Computed values

amorphous oxide of In and Zn in the atomic ratio 5:1, In atom (with a share of the trapped electrons; neighbours O at 2.13, 2.14 and 2.15 Å; nearest metal Zn at 2.65 Å; 4.02 Å from the defect) at interstitial H (charge -1; as a hydroxyl; nearest metals In at 2.5 Å, In at 2.6 Å, In at 2.6 Å, In at 2.8 Å and In at 2.9 Å) by HSE06 on r2SCAN geometries (remark: such values missed their lab check, which had only other elements; a learned potential made the glass; it may ionize in a larger cell; metals trap two of the electrons, and in HSE06 such forms are almost never as stable as charge +1) -> quadrupole coupling C_Q of ¹¹⁵In -347 MHz, field-gradient asymmetry η 0.35
amorphous oxide of In and Ga in the atomic ratio 2:1, In atom (bonded to 5 O at 2.04 to 2.28 Å), defect-free quenched configuration #8 by DFT-r2SCAN (remark: such values missed their lab check, which had only other elements; a learned potential made the glass) -> quadrupole coupling C_Q of ¹¹⁵In -186 MHz, field-gradient asymmetry η 0.81